Relaxed structures from a DFT study of the reaction Si-N-H* + AlCl3 → Si-N-AlCl2* + HCl (next cycle's ligand exchange; following N-H* + SiCl4 → N-SiCl3* + HCl and then N-SiCl3* + NH3 → N-SiCl2(NH2)* + HCl and then N-SiCl2(NH2)* + NH3 → N-SiCl(NH2)2* + HCl and then N-SiCl(NH2)2* + NH3 → N-Si(NH2)3* + HCl; the grafted Si is bonded to one NH of the surface) on β-Si3N4(0001) with 6.0 NH2 and 6.0 NH per nm²

They can include metastable forms, forms that only their symmetry keeps from distorting, and reference structures, such as a clean host or a free molecule. Many lattices were held, and may come from another functional. Learned potentials proposed many of the starting structures, and made any amorphous part.

A slab (1 Al, 3 Cl, 50 H, 72 N and 46 Si atoms), relaxed in r2SCAN+rVV10 with the first 60 atoms held:
172
Lattice="13.1581 0 0 -6.5791 11.3953 0 0 0 27.5" pbc="T T F"
H 10.907 0.976 6
H 6.859 1.361 6
H 1.971 1.461 6
H 4.328 4.775 6
H 0.28 5.159 6
H 8.55 5.26 6
H -2.251 8.573 6
H 6.859 8.958 6
H 1.971 9.058 6
H 4.546 1.866 6.36
H -0.657 2.727 6.36
H 9.268 3.005 6.359
H -2.033 5.664 6.36
H 5.922 6.525 6.36
H 2.69 6.803 6.359
H 4.546 9.463 6.36
H -0.657 10.323 6.36
H -3.89 10.602 6.359
N 8.772 0 7.197
Si 10.487 0.212 7.197
Si 7.731 1.378 7.197
Si 1.52 2.207 7.197
N -0.203 2.392 7.197
N 4.609 2.426 7.197
N 8.752 2.779 7.197
N 2.193 3.798 7.197
Si 3.908 4.011 7.197
Si 1.152 5.177 7.197
Si 8.099 6.006 7.197
N -1.97 6.225 7.197
N 6.376 6.19 7.197
N 2.173 6.577 7.197
N -4.386 7.597 7.197
Si -2.672 7.809 7.197
Si 7.731 8.975 7.197
Si 1.52 9.804 7.197
N -0.203 9.989 7.197
N 4.609 10.023 7.197
N -4.406 10.375 7.197
N 4.386 0 8.649
N 10.985 1.02 8.649
N 1.97 1.372 8.649
N 6.782 1.406 8.649
Si 5.059 1.591 8.649
Si -1.152 2.42 8.649
Si 9.251 3.586 8.649
N -2.193 3.798 8.649
N 4.406 4.818 8.649
N 0.203 5.205 8.649
N 8.549 5.171 8.649
Si -1.52 5.39 8.649
Si 5.427 6.218 8.649
Si 2.672 7.384 8.649
N 4.386 7.597 8.649
N -2.173 8.617 8.649
N 1.97 8.969 8.649
N 6.782 9.003 8.649
Si 5.059 9.188 8.649
Si -1.152 10.017 8.649
Si -3.908 11.183 8.649
Si 10.49 0.2 10.096
Si 7.737 1.387 10.103
Si 1.506 2.208 10.101
N -0.221 2.389 10.095
N 4.62 2.415 10.093
N 8.763 2.79 10.101
N 2.192 3.799 10.126
Si 3.913 3.998 10.101
Si 1.158 5.188 10.101
Si 8.087 6.008 10.105
N -1.964 6.211 10.094
N 6.36 6.193 10.095
N 2.181 6.591 10.093
N -4.386 7.599 10.128
Si -2.665 7.798 10.102
Si 7.74 8.988 10.101
Si 1.502 9.802 10.102
N -0.22 9.987 10.093
N 4.62 10.012 10.095
N -4.4 10.389 10.092
N 2.194 11.391 10.129
N 4.384 0.003 11.637
N 10.987 1.002 11.557
N 1.952 1.376 11.55
N 6.797 1.403 11.551
Si 5.08 1.587 11.555
Si -1.16 2.412 11.556
Si 9.241 3.606 11.563
N 4.407 4.806 11.553
N 0.215 5.22 11.553
N 8.532 5.183 11.562
Si -1.505 5.387 11.556
Si 5.414 6.208 11.554
Si 2.665 7.399 11.553
N 4.384 7.602 11.649
N -2.168 8.6 11.554
N 1.943 8.97 11.561
N 6.797 9.021 11.559
Si 5.082 9.184 11.551
Si -1.169 10.008 11.553
Si -3.911 11.201 11.552
N -2.194 3.799 11.653
N -0.152 2.42 12.938
N 4.57 2.456 12.931
N 8.724 2.728 12.935
N 6.415 6.222 12.938
N -2.016 6.255 12.934
N 2.186 6.51 12.938
N -0.173 10.024 12.938
N 4.554 10.042 12.941
N -4.402 10.325 12.931
Si 10.443 0.206 12.991
Si 7.696 1.367 13.037
Si 1.549 2.202 13.02
Si 3.899 4.02 13.014
Si 1.141 5.151 13.018
Si 8.109 6.013 13.028
Si -2.68 7.828 13.021
Si 7.733 8.964 13.02
Si 1.514 9.812 13.019
N 8.758 0.001 13.176
N 2.194 3.796 13.164
N -4.385 7.598 13.17
H 4.172 1.826 13.631
H -0.464 3.116 13.619
H -2.388 5.617 13.636
H 2.972 6.402 13.585
H 6.057 6.868 13.64
H 4.104 9.37 13.56
H -3.656 10.3 13.628
H -0.507 10.712 13.617
H 9.152 3.039 13.8
H 1.81 7.923 14.255
H 12.077 1.041 14.364
N 6.706 1.267 14.429
N 2.128 1.38 14.419
N 4.327 4.924 14.431
N 0.139 5.078 14.417
N -2.24 8.722 14.428
N 1.998 8.918 14.409
N 11.059 0.987 14.465
H 10.776 1.968 14.458
N 8.637 5.206 14.455
N 6.752 8.942 14.455
H 1.796 0.436 14.56
H 6.068 2.022 14.63
H 5.314 5.107 14.566
H -0.5 5.841 14.592
H -1.257 8.919 14.563
H 6.323 9.838 14.657
H 8.192 4.362 14.786
H 8.854 5.803 15.242
H 7.19 0.94 15.261
H 1.979 1.902 15.275
H 3.926 4.53 15.275
H 0.602 4.791 15.27
H -2.677 8.417 15.288
H 7.294 8.66 15.266
H 4.454 9.757 15.44
Si 2.215 9.328 16.041
N 3.855 10.107 16.189
Cl 9.458 2.474 16.411
Al 10.721 0.659 16.522
H 2.681 7.046 16.606
H 0.173 10.348 16.648
N 1.168 10.522 16.641
Cl -0.282 0.817 16.851
N 2.175 7.864 16.913
H 4.264 9.752 17.056
H 1.459 11.034 17.471
H 2.059 7.87 17.915
Cl 10.096 0.223 18.642

A slab (1 Al, 3 Cl, 50 H, 72 N and 46 Si atoms), relaxed in r2SCAN+rVV10 with the first 60 atoms held:
172
Lattice="13.1581 0 0 -6.5791 11.3953 0 0 0 27.5" pbc="T T F"
H 10.907 0.976 6
H 6.859 1.361 6
H 1.971 1.461 6
H 4.328 4.775 6
H 0.28 5.159 6
H 8.55 5.26 6
H -2.251 8.573 6
H 6.859 8.958 6
H 1.971 9.058 6
H 4.546 1.866 6.36
H -0.657 2.727 6.36
H 9.268 3.005 6.359
H -2.033 5.664 6.36
H 5.922 6.525 6.36
H 2.69 6.803 6.359
H 4.546 9.463 6.36
H -0.657 10.323 6.36
H -3.89 10.602 6.359
N 8.772 0 7.197
Si 10.487 0.212 7.197
Si 7.731 1.378 7.197
Si 1.52 2.207 7.197
N -0.203 2.392 7.197
N 4.609 2.426 7.197
N 8.752 2.779 7.197
N 2.193 3.798 7.197
Si 3.908 4.011 7.197
Si 1.152 5.177 7.197
Si 8.099 6.006 7.197
N -1.97 6.225 7.197
N 6.376 6.19 7.197
N 2.173 6.577 7.197
N -4.386 7.597 7.197
Si -2.672 7.809 7.197
Si 7.731 8.975 7.197
Si 1.52 9.804 7.197
N -0.203 9.989 7.197
N 4.609 10.023 7.197
N -4.406 10.375 7.197
N 4.386 0 8.649
N 10.985 1.02 8.649
N 1.97 1.372 8.649
N 6.782 1.406 8.649
Si 5.059 1.591 8.649
Si -1.152 2.42 8.649
Si 9.251 3.586 8.649
N -2.193 3.798 8.649
N 4.406 4.818 8.649
N 0.203 5.205 8.649
N 8.549 5.171 8.649
Si -1.52 5.39 8.649
Si 5.427 6.218 8.649
Si 2.672 7.384 8.649
N 4.386 7.597 8.649
N -2.173 8.617 8.649
N 1.97 8.969 8.649
N 6.782 9.003 8.649
Si 5.059 9.188 8.649
Si -1.152 10.017 8.649
Si -3.908 11.183 8.649
Si 10.489 0.198 10.087
Si 7.734 1.385 10.103
Si 1.509 2.208 10.102
N -0.217 2.392 10.092
N 4.617 2.414 10.094
N 8.763 2.787 10.101
N 2.193 3.798 10.127
Si 3.914 3.999 10.102
Si 1.161 5.189 10.1
Si 8.086 6.008 10.105
N -1.964 6.213 10.093
N 6.36 6.191 10.097
N 2.182 6.591 10.095
N -4.387 7.598 10.129
Si -2.667 7.8 10.102
Si 7.738 8.988 10.103
Si 1.501 9.8 10.103
N -0.221 9.986 10.094
N 4.621 10.011 10.099
N -4.401 10.389 10.094
N 2.194 11.39 10.125
N 10.982 1.012 11.539
N 6.793 1.4 11.549
Si -1.162 2.419 11.546
N 4.381 0.002 11.642
N 1.944 1.371 11.553
Si 5.077 1.586 11.556
Si 9.242 3.607 11.558
N -2.193 3.804 11.646
N 4.406 4.806 11.555
N 0.216 5.216 11.553
N 8.536 5.184 11.564
Si -1.503 5.391 11.552
Si 5.414 6.207 11.558
Si 2.667 7.402 11.556
N -2.17 8.599 11.556
N 1.946 8.972 11.56
N 6.797 9.016 11.562
Si 5.082 9.186 11.561
Si -1.169 10.009 11.555
Si -3.914 11.197 11.556
N 4.386 7.603 11.656
N -0.163 2.424 12.943
N 4.569 2.458 12.932
N 8.729 2.73 12.933
N 6.415 6.213 12.944
N -2.012 6.257 12.932
N 2.186 6.51 12.936
N -0.171 10.022 12.937
N 4.571 10.068 12.949
N -4.407 10.322 12.937
Si 10.425 0.209 12.954
Si 7.69 1.374 13.04
Si 1.545 2.199 13.023
Si 3.894 4.021 13.016
Si 1.144 5.155 13.017
Si 8.109 6.014 13.029
Si -2.677 7.83 13.025
Si 7.729 8.959 13.027
Si 1.517 9.806 13.025
N 8.75 0.005 13.159
N 2.189 3.792 13.163
N -4.38 7.595 13.177
H 4.186 1.826 13.638
H -0.448 3.177 13.58
H 2.968 6.409 13.589
H 6.073 6.884 13.633
H 4.175 9.431 13.641
H -3.666 10.309 13.639
H -0.512 10.699 13.622
H -2.321 5.617 13.66
H 8.962 3.222 13.79
H 11.988 1.339 14.198
H 1.849 7.937 14.262
N 10.999 1.101 14.392
N 6.734 1.296 14.441
N 2.104 1.377 14.426
H 10.522 2.007 14.36
N 4.306 4.934 14.427
N 0.141 5.071 14.419
N -2.226 8.718 14.43
N 2.02 8.933 14.41
N 6.732 8.891 14.439
N 8.603 5.172 14.465
H 1.751 0.443 14.586
H 5.282 5.153 14.574
H -0.45 5.865 14.624
H -1.24 8.907 14.557
H 6.167 9.711 14.62
H 6.07 2.018 14.671
H 7.979 4.474 14.853
H 8.914 5.771 15.219
H 7.122 0.819 15.255
H 2.003 1.916 15.278
H 3.88 4.591 15.279
H 0.614 4.765 15.261
H -2.663 8.439 15.298
H 7.252 8.651 15.276
Si 2.101 9.344 16.068
Al 10.792 0.569 16.242
H 4.394 9.572 16.4
H 2.576 7.062 16.53
H -0.048 10.173 16.502
N 3.604 10.216 16.482
N 0.915 10.484 16.546
Cl 12.817 0.588 16.913
Cl 9.483 2.081 16.943
N 2.044 7.845 16.886
H 1.088 10.862 17.478
H 3.421 10.221 17.696
H 2.132 7.9 17.896
Cl 2.934 10.17 19.261

A slab (1 Al, 3 Cl, 50 H, 72 N and 46 Si atoms), relaxed in r2SCAN+rVV10 with the first 60 atoms held:
172
Lattice="13.1581 0 0 -6.5791 11.3953 0 0 0 27.5" pbc="T T F"
H 10.907 0.976 6
H 6.859 1.361 6
H 1.971 1.461 6
H 4.328 4.775 6
H 0.28 5.159 6
H 8.55 5.26 6
H -2.251 8.573 6
H 6.859 8.958 6
H 1.971 9.058 6
H 4.546 1.866 6.36
H -0.657 2.727 6.36
H 9.268 3.005 6.359
H -2.033 5.664 6.36
H 5.922 6.525 6.36
H 2.69 6.803 6.359
H 4.546 9.463 6.36
H -0.657 10.323 6.36
H -3.89 10.602 6.359
N 8.772 0 7.197
Si 10.487 0.212 7.197
Si 7.731 1.378 7.197
Si 1.52 2.207 7.197
N -0.203 2.392 7.197
N 4.609 2.426 7.197
N 8.752 2.779 7.197
N 2.193 3.798 7.197
Si 3.908 4.011 7.197
Si 1.152 5.177 7.197
Si 8.099 6.006 7.197
N -1.97 6.225 7.197
N 6.376 6.19 7.197
N 2.173 6.577 7.197
N -4.386 7.597 7.197
Si -2.672 7.809 7.197
Si 7.731 8.975 7.197
Si 1.52 9.804 7.197
N -0.203 9.989 7.197
N 4.609 10.023 7.197
N -4.406 10.375 7.197
N 4.386 0 8.649
N 10.985 1.02 8.649
N 1.97 1.372 8.649
N 6.782 1.406 8.649
Si 5.059 1.591 8.649
Si -1.152 2.42 8.649
Si 9.251 3.586 8.649
N -2.193 3.798 8.649
N 4.406 4.818 8.649
N 0.203 5.205 8.649
N 8.549 5.171 8.649
Si -1.52 5.39 8.649
Si 5.427 6.218 8.649
Si 2.672 7.384 8.649
N 4.386 7.597 8.649
N -2.173 8.617 8.649
N 1.97 8.969 8.649
N 6.782 9.003 8.649
Si 5.059 9.188 8.649
Si -1.152 10.017 8.649
Si -3.908 11.183 8.649
Si 10.489 0.198 10.089
Si 7.735 1.384 10.103
Si 1.509 2.208 10.101
N -0.218 2.392 10.092
N 4.618 2.414 10.094
N 8.763 2.787 10.1
N 2.194 3.798 10.127
Si 3.915 3.998 10.102
Si 1.161 5.189 10.1
Si 8.086 6.008 10.105
N -1.964 6.213 10.093
N 6.36 6.191 10.096
N 2.182 6.591 10.094
N -4.387 7.598 10.129
Si -2.667 7.8 10.102
Si 7.737 8.987 10.103
Si 1.501 9.801 10.104
N -0.221 9.987 10.094
N 4.621 10.012 10.1
N -4.402 10.389 10.093
N 2.194 11.391 10.125
N 10.982 1.012 11.541
N 6.794 1.397 11.549
Si -1.161 2.419 11.546
N 4.38 0.002 11.641
N 1.945 1.371 11.552
Si 5.078 1.585 11.556
Si 9.242 3.606 11.557
N -2.193 3.803 11.646
N 4.406 4.806 11.554
N 0.216 5.213 11.551
N 8.537 5.184 11.563
Si -1.502 5.39 11.552
Si 5.414 6.207 11.558
Si 2.666 7.403 11.556
N -2.171 8.6 11.554
N 1.946 8.973 11.56
N 6.797 9.015 11.561
Si 5.081 9.186 11.563
Si -1.169 10.009 11.555
Si -3.914 11.196 11.556
N 4.386 7.603 11.656
N -0.161 2.426 12.943
N 4.571 2.458 12.933
N 8.728 2.729 12.932
N 6.416 6.21 12.943
N -2.01 6.258 12.932
N 2.183 6.509 12.932
N -0.171 10.019 12.935
N -4.408 10.321 12.936
Si 10.429 0.21 12.96
Si 7.693 1.369 13.039
Si 1.548 2.199 13.021
Si 3.896 4.022 13.016
Si 1.145 5.154 13.015
Si 8.109 6.014 13.027
Si -2.678 7.83 13.023
Si 7.727 8.958 13.027
Si 1.518 9.802 13.031
N 4.573 10.068 12.951
N 8.753 0.002 13.163
N 2.19 3.791 13.161
N -4.38 7.595 13.175
H 4.186 1.827 13.637
H -0.444 3.18 13.577
H 2.955 6.428 13.598
H 6.075 6.883 13.632
H -3.668 10.31 13.638
H -0.517 10.684 13.629
H -2.32 5.618 13.659
H 4.187 9.437 13.654
H 8.967 3.218 13.788
H 11.993 1.356 14.186
H 1.781 7.937 14.289
N 11.011 1.105 14.396
N 6.742 1.296 14.446
N 2.109 1.376 14.423
H 10.524 2.006 14.384
N 4.308 4.932 14.429
N 0.143 5.07 14.418
N -2.235 8.717 14.432
N 1.998 8.925 14.417
N 6.731 8.883 14.439
N 8.602 5.169 14.464
H 1.754 0.443 14.585
H 5.285 5.15 14.575
H -0.448 5.865 14.622
H -1.251 8.897 14.582
H 6.145 9.688 14.62
H 6.072 2.011 14.677
H 7.974 4.472 14.846
H 8.905 5.769 15.221
H 7.13 0.811 15.253
H 2.006 1.916 15.275
H 3.888 4.577 15.279
H 0.622 4.77 15.258
H -2.698 8.439 15.288
H 7.25 8.65 15.277
Si 2.186 9.356 16.069
Al 10.849 0.502 16.229
H 4.452 9.529 16.428
N 3.672 10.184 16.424
H 2.604 7.057 16.506
H 0.032 10.159 16.589
N 0.99 10.486 16.571
Cl -0.274 0.559 16.895
N 2.077 7.839 16.873
Cl 9.553 1.998 17.023
H 1.181 10.988 17.431
H 2.15 7.852 17.884
H 3.484 10.153 18.107
Cl 3.227 10.052 19.442

A slab (1 Al, 3 Cl, 50 H, 72 N and 46 Si atoms), relaxed in r2SCAN+rVV10 with the first 60 atoms held:
172
Lattice="13.1581 0 0 -6.5791 11.3953 0 0 0 27.5" pbc="T T F"
H 10.907 0.976 6
H 6.859 1.361 6
H 1.971 1.461 6
H 4.328 4.775 6
H 0.28 5.159 6
H 8.55 5.26 6
H -2.251 8.573 6
H 6.859 8.958 6
H 1.971 9.058 6
H 4.546 1.866 6.36
H -0.657 2.727 6.36
H 9.268 3.005 6.359
H -2.033 5.664 6.36
H 5.922 6.525 6.36
H 2.69 6.803 6.359
H 4.546 9.463 6.36
H -0.657 10.323 6.36
H -3.89 10.602 6.359
N 8.772 0 7.197
Si 10.487 0.212 7.197
Si 7.731 1.378 7.197
Si 1.52 2.207 7.197
N -0.203 2.392 7.197
N 4.609 2.426 7.197
N 8.752 2.779 7.197
N 2.193 3.798 7.197
Si 3.908 4.011 7.197
Si 1.152 5.177 7.197
Si 8.099 6.006 7.197
N -1.97 6.225 7.197
N 6.376 6.19 7.197
N 2.173 6.577 7.197
N -4.386 7.597 7.197
Si -2.672 7.809 7.197
Si 7.731 8.975 7.197
Si 1.52 9.804 7.197
N -0.203 9.989 7.197
N 4.609 10.023 7.197
N -4.406 10.375 7.197
N 4.386 0 8.649
N 10.985 1.02 8.649
N 1.97 1.372 8.649
N 6.782 1.406 8.649
Si 5.059 1.591 8.649
Si -1.152 2.42 8.649
Si 9.251 3.586 8.649
N -2.193 3.798 8.649
N 4.406 4.818 8.649
N 0.203 5.205 8.649
N 8.549 5.171 8.649
Si -1.52 5.39 8.649
Si 5.427 6.218 8.649
Si 2.672 7.384 8.649
N 4.386 7.597 8.649
N -2.173 8.617 8.649
N 1.97 8.969 8.649
N 6.782 9.003 8.649
Si 5.059 9.188 8.649
Si -1.152 10.017 8.649
Si -3.908 11.183 8.649
Si 10.492 0.203 10.104
Si 7.738 1.389 10.105
Si 1.506 2.207 10.103
N -0.219 2.392 10.093
N 4.621 2.413 10.098
N 8.759 2.791 10.094
N 2.193 3.798 10.133
Si 3.915 3.997 10.101
Si 1.156 5.187 10.101
Si 8.087 6.004 10.104
N -1.964 6.213 10.093
N 6.361 6.191 10.094
N 2.181 6.588 10.089
N -4.385 7.596 10.133
Si -2.664 7.799 10.103
Si 7.74 8.986 10.099
Si 1.504 9.803 10.104
N -0.22 9.988 10.095
N 4.615 10.01 10.092
N -4.398 10.389 10.094
N 2.193 11.393 10.138
Si 2.669 7.399 11.543
Si 5.075 9.183 11.546
N 4.387 0.001 11.649
N 10.992 1.004 11.556
N 1.952 1.375 11.556
N 6.8 1.416 11.563
Si 5.081 1.586 11.561
Si -1.162 2.412 11.555
Si 9.245 3.596 11.559
N 10.963 3.799 11.645
N 4.414 4.801 11.555
N 0.208 5.217 11.551
N 8.527 5.17 11.558
Si -1.513 5.387 11.556
Si 5.42 6.206 11.553
N -2.17 8.601 11.559
N 1.948 8.969 11.559
N 6.793 9.014 11.55
Si -1.162 10.006 11.559
Si -3.911 11.199 11.556
N 4.387 7.595 11.654
N -0.151 2.437 12.931
N 4.569 2.453 12.944
N 8.769 2.706 12.936
N 6.424 6.221 12.936
N -2.032 6.252 12.935
N 2.189 6.487 12.91
N -0.152 10.025 12.935
N 4.561 10.056 12.918
N -4.408 10.324 12.937
Si 10.486 0.237 13.028
Si 7.729 1.353 13.031
Si 1.54 2.204 13.022
Si 3.898 4.022 13.012
Si 1.135 5.139 13.012
Si 8.121 6.001 13.027
Si -2.69 7.827 13.024
Si 7.72 8.964 13.011
Si 1.54 9.809 13.031
N 2.199 3.793 13.177
N 8.759 7.6 13.185
N 2.204 11.384 13.21
H 4.137 1.821 13.621
H 9.519 2.668 13.628
H -0.484 3.117 13.618
H -2.456 5.621 13.619
H 2.967 6.395 13.562
H 6.08 6.881 13.63
H 4.239 9.424 13.641
H -3.648 10.269 13.618
H -0.496 10.693 13.627
H 1.614 7.875 14.11
N 10.959 1.12 14.428
N 6.722 1.293 14.431
N 2.109 1.383 14.427
N 4.359 4.931 14.431
N 0.143 5.1 14.418
N 8.683 5.164 14.42
N -2.253 8.734 14.424
N 1.924 8.817 14.39
N 6.704 8.975 14.434
H 11.934 1.391 14.463
H 6.044 2.034 14.547
H 8.391 4.2 14.524
H 5.365 5.03 14.535
H -0.557 5.826 14.503
H 1.822 0.426 14.574
H -1.277 8.952 14.567
H 6.239 9.868 14.573
H 10.698 0.632 15.279
H 7.213 1.115 15.297
H 2.069 1.921 15.283
H 3.977 4.529 15.284
H 0.656 4.996 15.285
H 8.548 5.672 15.287
H 4.085 6.85 15.315
H 4.978 8.221 15.33
H -2.707 8.444 15.28
H 7.235 8.73 15.266
N 4.232 7.726 15.853
Si 2.671 8.669 15.895
H 2.475 10.954 16.283
N 3.158 10.221 16.426
N 1.703 7.61 16.815
H 0.704 7.76 16.819
Cl 7.128 6.918 17.144
H 3.55 10.285 17.358
Al 5.031 7.093 17.506
H 2.01 7.229 17.7
Cl 4.122 5.209 17.894
Cl 4.583 8.54 18.994

A slab (1 Al, 3 Cl, 50 H, 72 N and 46 Si atoms), relaxed in r2SCAN+rVV10 with the first 60 atoms held:
172
Lattice="13.1581 0 0 -6.5791 11.3953 0 0 0 27.5" pbc="T T F"
H 10.907 0.976 6
H 6.859 1.361 6
H 1.971 1.461 6
H 4.328 4.775 6
H 0.28 5.159 6
H 8.55 5.26 6
H -2.251 8.573 6
H 6.859 8.958 6
H 1.971 9.058 6
H 4.546 1.866 6.36
H -0.657 2.727 6.36
H 9.268 3.005 6.359
H -2.033 5.664 6.36
H 5.922 6.525 6.36
H 2.69 6.803 6.359
H 4.546 9.463 6.36
H -0.657 10.323 6.36
H -3.89 10.602 6.359
N 8.772 0 7.197
Si 10.487 0.212 7.197
Si 7.731 1.378 7.197
Si 1.52 2.207 7.197
N -0.203 2.392 7.197
N 4.609 2.426 7.197
N 8.752 2.779 7.197
N 2.193 3.798 7.197
Si 3.908 4.011 7.197
Si 1.152 5.177 7.197
Si 8.099 6.006 7.197
N -1.97 6.225 7.197
N 6.376 6.19 7.197
N 2.173 6.577 7.197
N -4.386 7.597 7.197
Si -2.672 7.809 7.197
Si 7.731 8.975 7.197
Si 1.52 9.804 7.197
N -0.203 9.989 7.197
N 4.609 10.023 7.197
N -4.406 10.375 7.197
N 4.386 0 8.649
N 10.985 1.02 8.649
N 1.97 1.372 8.649
N 6.782 1.406 8.649
Si 5.059 1.591 8.649
Si -1.152 2.42 8.649
Si 9.251 3.586 8.649
N -2.193 3.798 8.649
N 4.406 4.818 8.649
N 0.203 5.205 8.649
N 8.549 5.171 8.649
Si -1.52 5.39 8.649
Si 5.427 6.218 8.649
Si 2.672 7.384 8.649
N 4.386 7.597 8.649
N -2.173 8.617 8.649
N 1.97 8.969 8.649
N 6.782 9.003 8.649
Si 5.059 9.188 8.649
Si -1.152 10.017 8.649
Si -3.908 11.183 8.649
Si 10.491 0.2 10.1
Si 7.736 1.388 10.104
Si 1.504 2.208 10.102
N -0.221 2.391 10.096
N 4.617 2.413 10.093
N 8.76 2.791 10.097
N 2.192 3.798 10.129
Si 3.914 3.998 10.101
Si 1.159 5.189 10.102
Si 8.087 6.01 10.101
N -1.96 6.213 10.094
N 6.361 6.188 10.094
N 2.182 6.591 10.094
N -4.385 7.599 10.129
Si -2.664 7.799 10.104
Si 7.739 8.987 10.101
Si 1.504 9.802 10.103
N -0.22 9.989 10.094
N 4.617 10.01 10.093
N -4.401 10.391 10.093
N 2.191 11.393 10.134
Si 9.252 3.61 11.548
Si 5.079 9.179 11.548
N 4.381 0.002 11.64
N 10.984 1.003 11.554
N 1.946 1.376 11.556
N 6.793 1.42 11.559
Si 5.072 1.586 11.554
Si -1.165 2.407 11.558
N -2.189 3.803 11.647
N 4.414 4.796 11.556
N 0.219 5.225 11.558
N 8.539 5.183 11.555
Si -1.5 5.391 11.557
Si 5.419 6.202 11.556
Si 2.671 7.399 11.553
N 4.389 7.594 11.645
N -2.166 8.6 11.557
N 1.945 8.97 11.562
N 6.797 9.014 11.555
Si -1.168 10.009 11.552
Si -3.917 11.2 11.555
N -0.162 2.417 12.942
N 4.551 2.441 12.938
N 8.751 2.73 12.923
N 6.427 6.217 12.936
N -2.009 6.258 12.939
N 2.2 6.51 12.941
N -0.163 10.039 12.928
N 4.558 10.048 12.922
N -4.405 10.322 12.936
Si 10.467 0.22 13.013
Si 7.717 1.374 13.026
Si 1.533 2.206 13.023
Si 3.896 4.018 13.019
Si 1.145 5.158 13.021
Si 8.121 6.011 13.022
Si -2.672 7.831 13.03
Si 7.727 8.959 13.02
Si 1.526 9.815 13.02
N 8.764 0.009 13.187
N 2.191 3.796 13.177
N -4.38 7.599 13.184
H 4.106 1.81 13.608
H -0.501 3.089 13.632
H -2.397 5.621 13.634
H 2.996 6.388 13.576
H 6.082 6.885 13.625
H 4.193 9.411 13.627
H -3.646 10.279 13.618
H -0.534 10.672 13.634
H 9.342 2.934 13.719
H 1.932 7.922 14.236
N 2.101 1.376 14.424
N 4.331 4.933 14.414
N 0.147 5.095 14.426
N 8.661 5.176 14.44
N -2.243 8.729 14.436
N 2.009 8.928 14.414
N 6.72 8.906 14.428
N 11.011 0.875 14.518
H 11.994 1.124 14.547
N 6.741 1.374 14.453
H 6.006 2.074 14.45
H 1.798 0.422 14.564
H 5.306 5.152 14.563
H -0.506 5.85 14.587
H -1.275 8.935 14.643
H 6.102 9.697 14.56
H 8.199 4.31 14.686
H 10.477 1.601 14.983
H 7.307 1.477 15.293
H 2.051 1.905 15.286
H 3.872 4.67 15.275
H 0.619 4.82 15.278
H 8.732 5.767 15.259
H -2.744 8.481 15.279
H 7.224 8.703 15.283
H 3.769 10.919 15.664
H 0.196 10.974 15.727
Si 1.94 9.37 16.051
N 0.538 10.273 16.377
N 3.425 10.331 16.466
H 4.186 9.672 16.644
H 1.453 7.275 16.992
N 2.158 7.998 17.048
Cl 9.008 1.977 17.11
H 0.338 10.543 17.331
Al 9.979 0.225 17.897
H 2.366 8.173 18.024
Cl 12.031 0.586 18.293
Cl 2.316 10.724 19.487
